DFT results

Crystal; Symmetry; System; Theory; Result
BaIr2BAs; I4mm; +5.4% shear strain between [110] and [001]; GGA-PBEsol; "electronic DOS in a window of about ±0.2 eV centered on the Fermi energy 0.275 states/eV per atom; energy difference ΔE with respect to the unstrained lattice 7.370 meV/atom; τ_shear 2.316 GPa"
FeNb₈; Fmmm; -; HSE; electronic DOS in a window of about ±0.2 eV centered on the Fermi energy 0.785 states/eV per atom
V₂Ni₂Si₃Ge; P4mm; -; r²SCAN; electronic DOS in a window of about ±0.2 eV centered on the Fermi energy 0.627 states/eV per atom
Ru₅IrTaTi; Pmm2; -; GGA-PBEsol; "electronic DOS in a window of about ±0.2 eV centered on the Fermi energy 1.136 states/eV per atom; Voigt–Reuss–Hill shear modulus 136.8 GPa; VRH Young's modulus 355.7 GPa; ν_H 0.300; polycrystalline P-wave velocity 5.931 km s⁻¹; v_t (polycrystal) 3.168 km s⁻¹"
HgPbS₂; C2/m; -; WC; electronic DOS in a window of about ±0.2 eV centered on the Fermi energy 0.057 states/eV per atom
Sn₂Tl₄FeSc₂; I4/mmm; lattice parameters set to Sc₂FeAl₄Sn₂ values; HSE; electronic DOS in a window of about ±0.2 eV centered on the Fermi energy 0.287 states/eV per atom
Co₆NbV; P-6m2; lattice parameters set to VCrCo₆ values; r²SCAN; electronic DOS in a window of about ±0.2 eV centered on the Fermi energy 0.700 states/eV per atom
MoCrO₆; P4/mmm; at 2.5 GPa; r²SCAN+rVV10; electronic DOS in a window of about ±0.2 eV centered on the Fermi energy 0.446 states/eV per atom
TiZr₄InN₄; Cm; -; r²SCAN; electronic DOS in a window of about ±0.2 eV centered on the Fermi energy 0.379 states/eV per atom
MnRuSe2; P-4m2; -; rev-vdW-DF2+SOC; "electronic DOS in a window of about ±0.2 eV centered on the Fermi energy 0.580 states/eV per atom; maximum local spin moment 2.514 μ_B; maximum absolute local orbital moment 0.039 μ_B"
Au3Si; Pm-3m; -; DFT-LDA; "electronic DOS in a window of about ±0.2 eV centered on the Fermi energy 0.351 states/eV per atom; average electron speed at the Fermi level 8.052 10⁵ m/s"
Cu₆CoPt; P4/mmm; (001) biaxial strain, ε_∥ = +2.4%, ε_⊥ = 0; DFT-LDA; "electronic DOS in a window of about ±0.2 eV centered on the Fermi energy 0.821 states/eV per atom; DOS spin polarization near E_F -60.97 %; maximum local spin moment 1.431 μ_B"
GaCoVRu; F-43m; -; DFT-LDA; "electronic DOS in a window of about ±0.2 eV centered on the Fermi energy 1.051 states/eV per atom; average electron speed at the Fermi level 1.747 10⁵ m/s; DOS spin polarization near E_F 56.22 %; maximum local spin moment 0.537 μ_B"
AlPd₃; Pm-3m; -; LAK; "electronic DOS in a window of about ±0.2 eV centered on the Fermi energy 0.750 states/eV per atom; average electron speed at the Fermi level 3.665 10⁵ m/s"
MoNbSi₂C₄; P3m1; -; r²SCAN+SOC; electronic DOS in a window of about ±0.2 eV centered on the Fermi energy 0.442 states/eV per atom
VTiHfSe₆; Cm; +3% [010] uniaxial strain; vdW-DF-C09; "electronic DOS in a window of about ±0.2 eV centered on the Fermi energy 0.601 states/eV per atom; DOS spin polarization near E_F 79.34 %; maximum local spin moment 1.378 μ_B"